crystal, symmetry, system, method, remark, result
"Mg and Zr co-doped wurtzite AlN (16.7% and 16.7% of cation sites, respectively)", -, "stress-free, one quasi-random Al32Mg8Zr8N48 cell, single domain", DFT (PBEsol), not checked against measurements, "piezoelectric stress coefficient e33 2.49 C/m2; piezoelectric stress coefficient e31 -0.72 C/m2; piezoelectric stress coefficient e15 -0.32 C/m2; clamped-film piezoelectric coefficient e31,f -2.15 C/m2"
the gas-phase dissociative ionization e⁻ + YCl2(SMe) → YCl(SMe)⁺ + Cl + 2 e⁻, -, -, r²SCAN-D4//ωB97X-D3(BJ), not checked against measurements, 0 K thermochemical limit for the reaction 11.41 eV
Y2MgCu2, P4/mbm, r2SCAN structure, HSE06 + Boltzmann transport with a constant mean free path, not checked against measurements, "transverse orbital magnetoresistance Δρ/ρ at Bλ = 100 T nm (averaged over three axes) 2.7 %; transverse orbital magnetoresistance Δρ/ρ at Bλ = 1000 T nm (averaged over three axes) 46 %; relative resistivity change from orbital motion in a longitudinal magnetic field, averaged over three axes at Bℓ = 100 T nm 1.2 %; relative resistivity change from orbital motion in a longitudinal magnetic field, averaged over three axes at Bℓ = 1000 T nm 16 %"
*Rh(CH₂CHCCH₂) → *Rh + *CH₂CHCCH₂ on Rh(111), -, -, rev-vdW-DF2, this method puts whole depositions too far uphill, reaction energy for separately adsorbed reactants and products 0.23 eV
cubic ZnTe, "F4̄3m, no. 216", "substitutional Cl on the Te site at the (111) intrinsic stacking fault, charge +1", HSE06 on r²SCAN geometries, not checked against measurements, "dopant segregation energy at the site closest to the fault plane, taken from the side of the polar fault with the lower dopant energy, negative values meaning segregation is favored -0.006 eV"
Cl loss from SiCl₂N(C(CH₃)(NCH(CH₃)₂))(CH(CH₃)₂)* to give SiClN(C(CH₃)(NCH(CH₃)₂))(CH(CH₃)₂)* + Cl* on CoSi₂(110) (Co/Si-terminated), -, -, rev-vdW-DF2, the saddle has no imaginary mode on a rigid slab, "breaking Si-Cl bond distance at the TS 2.93 angstrom; Bader charge on the adsorbate in the transition state (net) -0.64 e; ZPE correction to Ea,fwd -0.07 eV"
anatase TiO₂ with 1 Ti replaced by Sn in a supercell of 8 formula units, -, "(101) film at -2% biaxial strain, space group Cm, the ideal anatase cell's axes", DFT (PBEsol), the same calculation in r2SCAN+rVV10 missed its lab check; r2SCAN+rVV10 missed a lab check of how strain shifts anatase's soft mode, "a-axis soft-mode frequency 101 1/cm; soft TO mode frequency for E ∥ b 148 1/cm; soft-mode frequency along the c axis 301 1/cm; ratio of the soft-mode dielectric strength to the ionic permittivity along a 0.14; fraction of the b-axis ionic permittivity due to the soft mode 0.12; soft-mode fraction of the ionic dielectric tensor component ε_ion,cc 0.28"
non-crystalline SiOCN with 11 atom % H (represented by Si₄₀O₄₀N₁₈C₁₀H₁₄), -, "reaction Si-O + HF → Si-F + H-O of one molecule with one Si-O bond, at one 1.66 Å bond picked as typical, with the attacked Si bonded to 2 O, 1 N and 1 C, and the leaving O to 2 Si at an angle of 120° to the bond, before the molecule comes", r²SCAN+rVV10, the glass is a bond-switching model, net atomic charge on the attacked Si (Bader) 3.07 e; Bader charge on the leaving O atom -1.63 e
the aqueous cleavage of the Si-O bond of Si(CH3)(OH)2-OH (a cluster model of a low-k organosilicate) by HF2⁻, -, "3 further explicit waters, etchant at 1 mol/L, an alternative to the lowest path found, associative path", r²SCAN-D4/SMD//B3LYP-D4, this method missed its lab check, Gibbs free energy of activation ΔG‡ at 25 °C for the greatest climb from the reactants or any previously reached minimum 62.0 kJ/mol
rock salt-type Al₀.₆₇Sc₀.₃₃N:La (2.08% of cations), -, "stress-free, one quasi-random Al31Sc16LaN48 cell", DFT (LDA), not checked against measurements, unit-cell edge length a 4.214 angstrom
CH₂NH* → CHNH* + H* on Al/Ni-terminated NiAl(110), -, -, rev-vdW-DF2, -, "breaking C-H bond distance at the TS 1.64 angstrom; modulus of the imaginary harmonic frequency of the transition structure on a rigid slab 759 1/cm; Bader charge on the adsorbate in the transition state (net) -1.20 e; ZPE correction to Ea,fwd -0.15 eV"
non-crystalline SiO₂ with 4.1 surface OH groups per square nanometer, -, "tetrakis(tert-butoxo)hafnium adsorbed on a full inhibitor layer of acetic acid (bound by AcOH + OH* → C2H3O2* + H2O; 3.4 per nm²), less one molecule per cell,, 1.45 nm² cell", transition-state theory on r²SCAN+rVV10, not checked against measurements; one patch of a glass that a learned potential made; the slab has a lower form; with estimated vibrations, "Arrhenius E_des for intact molecular desorption at 250 °C 1.10 eV; log10(A_des / s⁻¹) for molecular desorption at 250 °C 23.2; 150 °C rate constant for desorption as the intact molecule, as log10(k/s⁻¹) 10.1; 250 °C rate constant for desorption as the intact molecule, as log10(k/s⁻¹) 12.6"
"SiHI* -> SiI* + H* on PtSi(011) with Si termination, in the b < a < c setting", -, -, harmonic transition-state theory on optB88-vdW//rev-vdW-DF2, the same calculation in rev-vdW-DF2 missed its lab check on barriers, base-10 logarithm of the forward reaction rate constant in s⁻¹ at 200 °C 8.9; base-10 logarithm of the forward reaction rate constant in s⁻¹ at 300 °C 9.6; base-10 logarithm of the forward reaction rate constant in s⁻¹ at 400 °C 10.1; log10 of the backward rate constant in site⁻¹ s⁻¹ at 300 °C and unit coverages 5.7
clean Co(0001), -, "etch step Cl2(g) → 2 Cl (each on 3 Co) (Cl2 breaking its Cl-Cl bond), 0.84 nm² cell", rev-vdW-DF2//r²SCAN+rVV10, not checked against measurements, energy change from the separated reactants to the product -4.66 eV
Ce-doped monoclinic Hf₀.₅Zr₀.₅O₂ (P21/c) with 6.25% of cation sites substituted, -, "clamped to the polar phase's (001) plane at 0% biaxial strain, in its own lowest orientation, one quasi-random Hf15Zr15Ce2O64 cell", HSE06 on r²SCAN+rVV10 geometries, not checked against measurements, theoretical band gap Eg (counting any defect levels) 4.17 eV
the reaction NbBr2* + H* → NbBr* + HBr* on Si-terminated NbSi2(10-12), -, -, r²SCAN+rVV10//rev-vdW-DF2, the same calculation in rev-vdW-DF2 missed its lab check; the surface itself rearranges, ΔE‡ from the separately adsorbed reactants 1.92 eV
isolated neutral Na–Sn atom pair, -, "lowest electronic state found, head-on collision, by centre-of-mass energy", scalar-relativistic Hartree-Fock, not checked against measurements, minimum internuclear distance at a collision energy of 1000 eV 0.511 angstrom; minimum internuclear distance at a collision energy of 3000 eV 0.3413 angstrom
subsurface H interstitial at the Si-terminated (112) surface of tetragonal MoSi₂, -, "1.2 H atoms/nm², most stable site 2.15 to 4.3 Å deep", rev-vdW-DF2, -, "ν_min(H) (lowest of 3 modes, fixed host) 936 1/cm; middle of the three vibrational frequencies of H (host atoms fixed) 1006 1/cm; H vibrational frequency (highest of three modes, frozen lattice) 1334 1/cm"
the reaction Al(CH3)3* + CuI* → Al(CH3)3I* + Cu* on Al-terminated θ-CuAl2(001), -, -, rev-vdW-DF2, "this method missed its lab check; only an estimate, as no saddle converged; further bonds break past the saddle", ΔE‡ from the separately adsorbed reactants 0.69 eV
conversion of adsorbed CH₃C(CH)OH and adsorbed oxygen into adsorbed CH₃C(C)OH and adsorbed OH on Ru(0001), -, -, harmonic transition-state theory on r²SCAN+rVV10//rev-vdW-DF2, the same calculation in rev-vdW-DF2 missed its lab check on barriers, log10 of the forward rate constant in site⁻¹ s⁻¹ at 200 °C and unit coverages -0.8; log10 of the forward rate constant in site⁻¹ s⁻¹ at 300 °C and unit coverages 1.8; log10 of the forward rate constant in site⁻¹ s⁻¹ at 400 °C and unit coverages 3.7; log10 of the backward rate constant in site⁻¹ s⁻¹ at 300 °C and unit coverages 3.9
gaseous FeO, -, name: iron monoxide, PBE0-D3(BJ)//ωB97X-D3(BJ), the double hybrid and the other functionals disagree, IE_v 8.63 eV; adiabatic IE 8.63 eV
F at the Rh(111)/bilayer graphene coincidence interface, -, "one solute atom per 0.81 nm², matched at 13:16 surface cells, rotated by 13.9°, graphene strained by -1.6% and -1.6%", RPBE+D4, "the same calculation in r2SCAN missed its lab check; an idealized interface, with no sites tried inside the graphene", "solute-induced change in the work of separation per solute atom in the Rice-Wang model, solute on the Rh side after fracture (negative = embrittling) -0.96 eV"
W(110) with a (2×1) overlayer of 0.5 ML O in threefold hollow sites, -, "reaction aniline → NHPh* + H* (by N-H scission, on the surface's metal atoms), 1.13 nm² cell", optB88-vdW//r²SCAN+rVV10, not checked against measurements, adsorbed-product state energy with respect to the isolated reactants -1.66 eV
the gas-phase ion-pair formation e⁻ + SeO2F2 → SeOF2⁺ + O⁻ + e⁻, -, -, CCSD(T)//ωB97X-D3(BJ), not checked against measurements, 0 K thermochemical limit for the reaction 12.80 eV
isolated neutral Co–Au atom pair, -, "lowest electronic state found, spin-unrestricted", scalar-relativistic ωB97M-V, unlike r2SCAN's, net number of unpaired spins at a separation of 1.2 Å 2
a shorted capacitor of wurtzite GaN (0001) between Zr(0001) electrodes, -, "8 cation planes thick, hcp Zr strained to fit the film, single domain, planes counted from the interface that the polarization points away from", r²SCAN+rVV10, not checked against measurements; an electrode reconstructed; an interface reacted, electronic density of states D(EF) in cation layer 7 0.043 per eV per cation; electronic density of states D(EF) in cation layer 8 0.16 per eV per cation
gaseous CuCp(NCMe), -, name: (acetonitrile)(cyclopentadienyl)copper, ωB97M-V//ωB97X-D3(BJ), -, cation energy change on optimisation from the neutral molecule's geometry -0.09 eV
gaseous Nb(NtBu), -, name: (tert-butylimido)niobium, binary-encounter-Bethe (BEB) theory on Hartree-Fock orbitals with an ωB97M-V threshold, not checked against measurements; Hartree-Fock's electronic state may differ from DFT's, electron collisional ionisation rate coefficient in a Maxwellian plasma with kT_e = 2 eV 2e-15 m³/s; electron collisional ionisation rate coefficient in a Maxwellian plasma with kT_e = 3 eV 9.2e-15 m³/s; electron collisional ionisation rate coefficient in a Maxwellian plasma with kT_e = 5 eV 4e-14 m³/s; electron collisional ionisation rate coefficient in a Maxwellian plasma with kT_e = 10 eV 1.6e-13 m³/s
amorphous In-Ga oxide (In:Ga = 1:1), -, "Ga atom (bonded to 5 O; to 4 O without the defect; 2.66 Å from the defect) at interstitial H (charge +1; as a hydroxyl; nearest metals In at 2.7 Å, Ga at 2.7 Å, In at 2.7 Å, Ga at 2.8 Å and In at 2.9 Å)", LAK on r²SCAN geometries, such values missed their lab check; a learned potential made the glass; includes a lasting rearrangement of the glass, quadrupole interaction constant C_Q of the ⁷¹Ga nucleus -11.7 MHz
amorphous Si₃N₄ surface with 4.3 NH₂ nm⁻² and 4.3 NH nm⁻², -, "reaction N-H* + EtI → N-C2H5* + HI (EtI = iodoethane), 1.16 nm² cell, gas at 10 Pa", transition-state theory on optB88-vdW//r²SCAN+rVV10, r2SCAN+rVV10 missed its lab check on sticking probabilities; its edge-sharing tetrahedra may be unusually reactive; one patch of a glass that a learned potential made; the slab has a lower form, "activation energy for reaction out of the adsorbed state from the Arrhenius equation at 250 °C 1.18 eV; common logarithm of the forward reaction rate coefficient (per second, from the adsorbed state) at 250 °C 1.4; log10 of the reactive sticking coefficient at 250 °C -9.8"
gas-phase dissociation SiHMe2Cl → SiHMeCl + CH3, -, -, ωB97M-V//ωB97X-D3(BJ), not checked against measurements, energy required to break the bond at T = 0 K 4.00 eV
free-standing (111) slab of monoclinic (P21/c) ZrO₂ with 5 cation layers, -, with 1 NH3 taken up on each face per 49 Å² cell, r²SCAN on r²SCAN+rVV10 geometries, not checked against measurements; sensitive to the arrangement of H, absolute value of the vacuum-level discontinuity across the film 0.00 eV